Simulation summary

With r²SCAN-D4/SMD//B3LYP-D4 with 12 explicit outer waters, we obtain for H⁺ release from [In(C$_6$H$_5$N$_3$)(H$_2$O)$_5$]³⁺ to form [In(C$_6$H$_4$N$_3$)(H$_2$O)$_5$]²⁺ in aqueous solution (ligand, in any protonation state: benzotriazole) (remark: the same calculation in ωB97M-V/SMD missed its lab check; the method's mean absolute error on like measurements is 2.6 log units) an acid dissociation exponent at 25 °C of 2.8. With DFT-r2SCAN, we obtain for interstitial C at the (111) twin boundary in NiSi with the MnP structure (one solute atom per 1.14 nm²) (remark: not checked against measurements; the cut leaves faces that lie above the crystal's plain ones) a change in Griffith work of interfacial separation per solute atom (Rice-Wang, negative if embrittling), solute kept at the site where cleavage finds it of 0.71 eV, a change in the Griffith work of interfacial separation due to the solute (solute left at the site where cleavage finds it) of 0.10 J m-2 and a segregation energy to the free surface from an interstitial site in bulk NiSi, solute left where cleavage leaves it (negative if bound) of -0.98 eV. With DD-r²SCAN, we obtain for interstitial silver (Ag$_{\mathrm{i}}$) in monoclinic hafnium oxide (net spin 0 μB at charge +3 and 1 μB at charge +2) a mass-weighted lattice relaxation ΔQ between the +3 and +2 charge states of 2.06 amu^½ Å and a largest shift in atomic position between the relaxed +3 and +2 charge states of 0.12 angstrom. Calculations on cubic Pt$_4$Na$_3$Ge$_4$ (space group I$\bar{4}$3m) (r2SCAN structure) with PBEsol + Boltzmann transport with a constant mean free path (remark: the same calculation in r2SCAN missed its lab check) yield an apparent carrier concentration from the magnitude of the mean Hall coefficient at 295 K of 3.25 ×10²² cm⁻³ and a Hall mobility μ$_H$ at 295 K per nanometer of mean free path of 0.775 cm2/V·s. Calculations on a Ga atom (neighbours O at 1.84, 1.85 and 1.87 Å; H at 1.65 Å; nearest metal Zn at 3.17 Å; 1.65 Å from the defect) at an O vacancy holding two H (charge +2; as one H on metal and a hydroxyl; the missing O was bonded to 1 In, 1 Ga and 2 Zn; nearest metals Ga at 1.8 Å, In at 2.1 Å, Zn at 2.4 Å, Zn at 2.5 Å and In at 3.5 Å) in amorphous InGaZnO4 (cooled at 270 K/ps) with r²SCAN ΔSCF (remark: not checked against measurements; a learned potential made the glass; without the cell's charged background, about 0.2 eV higher per unit of positive charge) yield an E$_B$(Ga 2p) − ⟨E$_B$(Ga 2p, defect-free film)⟩ of 0.58 eV. With DFT-PBEsol, we obtain for polar o-Hf$_{0.5}$Zr$_{0.5}$O$_2$ with 3.12% of the cations replaced by Mg and 1.56% of the O sites left vacant as compensation ((111) film at +1% biaxial strain, one quasi-random Zr16Hf15MgO63 cell, single domain, axis 1 the long one and 3 along the polarization as counted from fluorite) (remark: not checked against measurements) a d$_{33}$,eff of a clamped film along the film normal of -0.95 pm/V. With HSE06 on r²SCAN geometries, we obtain for an O atom (neighbours Zn at 1.88 Å (which has 3 O), Zn at 1.95 Å (4 O), In at 2.17 Å (6 O); H at 2.28 Å; 2.28 Å from the defect) with the most spin in its sphere at interstitial H (charge 0; as H on metal; nearest metals Zn at 1.7 Å, Zn at 2.0 Å, Ga at 2.6 Å, Ga at 3.3 Å and In at 3.3 Å) in amorphous mixed oxide of indium, gallium and zinc in the atomic proportions 1:1:2 (remark: a learned potential made the glass; the structure isn't a minimum in HSE06; this form is never the stable one in HSE06) a ¹⁷O isotropic hyperfine coupling constant of -23.0 MHz, a principal ¹⁷O HFCC (smallest in magnitude) of 32.0 MHz, a principal ¹⁷O hyperfine coupling constant of intermediate magnitude of 33.0 MHz and a ¹⁷O hyperfine coupling A$_{zz}$ (largest-magnitude principal value) of -135 MHz. Calculations on a periodic stack of TiO$_2$ and SiO$_2$ (001) layers sharing one rutile lattice (1 and 1 cation planes in turn, stress-free, space group Cmmm, the ideal rutile cell's axes a ≤ b) with DFT (LDA) (remark: not checked against measurements) yield a unit-cell edge length a of 4.396 angstrom, a length of lattice vector b of 4.396 angstrom, a length of lattice vector c of 2.767 angstrom, a V$_f$.u. of 26.73 Å^3 and a maximum absolute deviation of the lattice angles α, β, γ from 90° of 0.5 degrees. Calculations on orthorhombic Pca2₁ Hf$_{0.5}$Zr$_{0.5}$O$_2$ ((001) film at -2% biaxial strain, one quasi-random Hf16Zr16O64 cell, uniform polarization reversal with oxygen crossing the cation planes, through Pbcm) with HSE06 on r²SCAN+rVV10 geometries yield a theoretical electronic band gap (at the transition state) of 5.59 eV. With DFT-PBEsol, we obtain for the band of the rock of CH3 bonded to In (mixed with the motion of the slab's own bonds; 4 modes per cell) at the reacting site after the step O-H* + InMe3 → O-InMe2* + CH4 on SiO$_2$(101) (α-cristobalite, 4.9 single silanols/nm²) (1.6 nm² cell) (remark: not checked against measurements; the product may have lower forms; less sure, as it couples to atoms that were held) an IR intensity per cell with the field normal to the surface of 79 km/mol. With PBEsol ΔSCF on r²SCAN+rVV10 geometries, we obtain for a Cl atom (bonded to 3 Ru of the surface) of reacted HCl (split into Cl (on Ru) and H (on Ru)) on O(2×2)/Ru(0001) surface with hcp-site O at 1/4 ML coverage (coverage 0.99 per nm²) (remark: other products may be lower) a Cl 2p3/2 binding energy (referenced to the Fermi level, calibrated to one measured line) of 198.66 eV. With transition-state theory on ωB97M-V//r²SCAN+rVV10, we obtain for the reaction Mo(C6H6)* + H2 → MoH(C6H6)* + H* (with that H on an atom that held the fragment, with further changes of bonds) on amorphous Si3N4 with 4.3 NH2 and 4.3 NH per nm², carrying the product of Mo(C6H6)2 → Mo(C6H6)* + C6H6 (1.16 nm² cell, gas at 10 Pa) (remark: not checked against measurements; a lower path may exist; includes a rearrangement of the surface; its edge-sharing tetrahedra may be unusually reactive; one patch of a glass that a learned potential made; other bonds change too; the adsorbed molecule has a nearly broken bond; the precursor's own reaction is doubtful; the product can fall back, so it assumes a further step that takes 1 s; the slab has a lower form) a log₁₀ of the net reaction rate per surface site (s⁻¹) at 150 °C, side reactions ignored of -16.5, a log₁₀ of the net reaction rate per surface site (s⁻¹) at 250 °C, side reactions ignored of -13.5, a log₁₀ of the net reaction rate per surface site (s⁻¹) at 350 °C, side reactions ignored of -13.0 and a log₁₀ of the net reaction rate per surface site (s⁻¹) at 450 °C, side reactions ignored of -12.7. With RPBE//rev-vdW-DF2, we obtain for CCHCHCHCC on O-precovered Ir(111) (5.8 O/nm²) (1.03 nm² cell) (remark: the same calculation in rev-vdW-DF2 missed its lab check on clean surfaces) a formation energy with CH$_4$(g) and H$_2$(g) as reference states of 9.20 eV and a ΔE$_{ads}$ relative to the clean surface (positive = weaker adsorption) of 1.19 eV. With HSE06 on r²SCAN geometries, we obtain for an O atom (bonded to 2 Ga and 1 Zn; 3.24 Å from the defect) at interstitial H (charge -1; as H on metal; nearest metals Ga at 1.6 Å, Zn at 1.8 Å, Ga at 2.9 Å, Ga at 3.2 Å and Zn at 3.2 Å) in amorphous ternary oxide containing gallium and zinc in a mole ratio of 2 to 1 (remark: such values missed their lab check; a learned potential made the glass; usually not the lowest form at this charge; includes a lasting rearrangement of the glass) a nuclear quadrupole coupling constant C_Q of ¹⁷O of 5.13 MHz. Calculations on the elementary step SiHF$_3$* + * → SiF$_3$* + H* on Mo(111) with rev-vdW-DF2 (remark: this method missed its lab check; it probably has a faster way to split; no saddle was found on the path) yield a ΔE$_{max}$ of the proposed path vs. adsorbed reactant of 0.06 eV and an E$_{max}$(proposed path) − E(gas-phase reactant) of -0.26 eV. With r²SCAN on r²SCAN+rVV10 geometries, we obtain for the reaction Si-N + HF → Si-F + H-N of one molecule with one Si-N bond in a-SiN:H with 20 at.% H (Si$_{44}$N$_{62}$H$_{26}$ model) (mean over 3 typical bonds) (remark: the same calculation in r2SCAN+rVV10 missed its lab check on reaction energies; the glass is a bond-switching model; many such bonds gave no path; at some sites the attacked bond doesn't fully break) a ΔE$_r$ with respect to the isolated gas molecule and the empty glass host (exothermic if < 0) of 0.51 eV. With DFT-HSE06, we obtain for Mg on In's site with added H near the interface of amorphous Al2O3 on amorphous In3GaZn2O8 (2.4 Å into the amorphous In3GaZn2O8 from interface 1) (remark: one site in one model; this method missed its lab check) a one third of the trace of the 17O hyperfine tensor A, atom with the most spin, charge state +1 of -41.7 MHz. With r²SCAN molecular dynamics, we obtain for the recoil ejection of C from the surface of bare WC(0001), ending in W (kick along the outward normal to the C atom, which has 6 C-W bonds to the surface and lies 1.35 Å below the highest atom, 0.88 nm² cell at 0 K) (remark: not checked against measurements; r2SCAN probably overstates the slab's magnetism; it probably has to squeeze past another atom) a recoil energy threshold of 12.2 eV and a ratio of the recoil energy threshold to the removal energy with atoms held fixed of 1.17. With ωB97M-V/SMD//B3LYP-D4, we obtain for the aqueous cleavage of the Si-N bond of Si(OH)3-N(SiH3)2 (a cluster model of silicon nitride) by water (helped by HF) (3 further explicit waters, etchant at 1 mol/L, associative path) (remark: this method missed its lab check; the change with temperature is unreliable; ωB97M-V's Si-N barriers are far below those from measured etch rates) a Δ‡G at 80 °C (greatest increase from the reactants or any preceding local minimum) of 92.6 kJ mol⁻¹ and a log10(k$_{Eyring}$/s⁻¹) per bond at 80 °C with 1 mol/L etchant of -0.8. Calculations on the reaction Si-H + HF → Si-F + H2 of one molecule with one Si-H bond in amorphous H$_{12}$Si$_{108}$ (a-Si:H, 10 at.% H) (lowest found in a search over such bonds) with rev-vdW-DF2 on r²SCAN+rVV10 geometries (remark: the same calculation in r2SCAN+rVV10 missed its lab check on reaction energies; a learned potential made the glass; some cells of the glass have a lower form) yield a reaction energy ΔE (from the isolated molecule and bare glass, byproduct released as gas, negative if favorable) of -1.10 eV. Calculations on Mg at the Σ3 (112)[1-10] symmetric tilt grain boundary in fcc Rh (one solute atom per 0.71 nm²) with DFT-PBEsol (remark: only its sign in r2SCAN was checked against measurements) yield a Rice-Wang change in work of separation per solute atom, solute at its most stable site on either fracture surface (negative if embrittling) of -0.95 eV. Calculations on an O atom (in Cl2HOTi; bonded to H and Ti, and to Ti of the surface) of the adsorbed product of the step O-TiCl3* + H2O → O-TiCl2(OH)* + HCl (earlier: TiCl4 binds at O-H and loses Cl as HCl) on hydroxyl-covered anatase TiO$_2$(001) with a terminal OH density of 4.7 × 10¹⁴ cm⁻² (coverage 0.78 per nm²) with HSE06 ΔSCF on r²SCAN+rVV10 geometries (remark: not checked against measurements; the real surface's full reconstruction is left out; the product may have lower forms) yield an O 1s binding energy shift relative to O bonded to 2 H in gas-phase H$_2$O of -2.18 eV. With r²SCAN+rVV10, we obtain for polar o-HfO$_2$ with 12.5% of the cations replaced by Gd and 3.12% of the O sites left vacant as compensation (stress-free, one quasi-random Hf28Gd4O62 cell, lowest unconstrained path found for polarization reversal in 32 formula units) (remark: not checked against measurements; the saddle is unconfirmed) a polarization switching barrier of 40.0 meV per formula unit. Calculations on gaseous HfHF (name: fluorohydridohafnium) with CCSD(T)//ωB97X-D3(BJ) (remark: not checked against measurements) yield a vertical ionization energy of 7.47 eV, an AIE of 7.25 eV, an E(neutral) − E(anion) with both at the neutral equilibrium geometry of 0.67 eV, an electron affinity E(optimized neutral) − E(optimized anion) of 0.73 eV and a VDE of the anion of 0.85 eV. With ωB97M-V//ωB97X-D3(BJ), we obtain for the gas-phase ligand exchange Ru(C2H5)Cp(CO)2 + SiCl4 → RuCpCl(CO)2 + SiCl3CH2CH3 (remark: not checked against measurements; part of the path wasn't followed, so the barrier may be higher) an activation enthalpy ΔH‡ at 298 K for the singlet pathway from isolated reactants of 135.7 kJ mol⁻¹. Calculations on Ba on C's site in 3C-SiC (space group F-43m) with G₀W₀@r²SCAN + r²SCAN relaxation energies (remark: an unsure finite-size correction; not converged with the cell's size; not checked against measurements) yield a (4+/3+) level relative to the valence band maximum of 0.72 eV. With PBEsol ΔSCF on r²SCAN+rVV10 geometries, we obtain for an O atom (bonded to C) of gaseous isocyanic acid (HNCO) (isolated molecule) an O 1s binding energy (referenced to the vacuum level, calibrated to one measured line) of 540.33 eV and an O 1s binding energy shift relative to O bonded to 2 H in gas-phase H$_2$O of 0.43 eV. With scalar-relativistic r²SCAN, we obtain for an isolated neutral Na–Sr atom pair (lowest electronic state found, the interaction energy over the bare nuclei's repulsion) (remark: not checked against measurements) a screening function Φ(R = 3 Å) of 6.48e-05, a screening function Φ(R = 3.25 Å) of -7.75e-05 and a screening function Φ(R = 3.5 Å) of -0.000164. With RPBE//r²SCAN+rVV10, we obtain for the reaction Mg(C5H5)2(g) + H* → MgC5H5* + C5H6(g) (exchange with a surface group; the molecule's C atom bonds to the surface group's H atom, and the rest of the molecule stays on the surface) at a surface N atom on hydrogen-terminated Al$_{0.25}$Ga$_{0.75}$N(000$\bar{1}$) surface (H on three top atoms in four, 1.04 nm² cell) (remark: not checked against measurements; includes a rearrangement after desorption; one random arrangement of the alloy) a ΔE$_{des}$ of the gaseous product of -1.33 eV. With CCSD(T)//ωB97X-D3(BJ), we obtain for the gas-phase dissociative electron attachment e⁻ + BMe3 → BMe2 + CH3⁻ (remark: not checked against measurements) a thermodynamic threshold (T = 0 K) of 4.35 eV. Calculations on anatase TiO2 with 2 Al for Ti and 1 O vacancy in 8 formula units (lowest arrangement found, (101) film at -2% biaxial strain, space group P1, the ideal anatase cell's axes, single domain at 0 K and fixed strain) with DFT (LDA) (remark: the same calculation in r2SCAN+rVV10 missed its lab check; the anatase cell is partly reconstructed; functionals give different space groups; for one orientation of the dopants) yield a lowest principal value of the static dielectric constant κ of 14.9, a second-largest principal static dielectric constant of 19.0 and a maximum principal static relative permittivity of 22.3. With ωB97X-D3(BJ), we obtain for gaseous SiHF2Cl⁺ (doublet, cation of: chlorodifluorosilane) a Si–H separation of 1.453 angstrom, a center-to-ligand Si-F separation of 1.548 angstrom, a Si–Cl separation of 2.296 angstrom, a smallest angle between Si–Cl and Si–F bonds at the same Si atom of 95 degrees, a largest angle subtended at Si by Cl and F of 99 degrees and an angle Cl-Si-H of 106 degrees.